DFT results

With PBE+D3(BJ), we obtain for TaSe2 in C2/m, no. 12 an average layer-to-layer distance of 6.079 Å.

Calculations on Mg2CaCl6 in C2/m with r2SCAN+D3(BJ) yield an average layer-to-layer distance of 5.777 Å.

Calculations on ordered Ta0.5Nb0.5S2 in P2/m, no. 10 with PBE+D3(BJ) yield an average layer-to-layer distance of 5.748 Å.

Calculations on NbWSn2S8 in Cm, no. 8 with PBE+D3(BJ) yield an average layer-to-layer distance of 5.753 Å.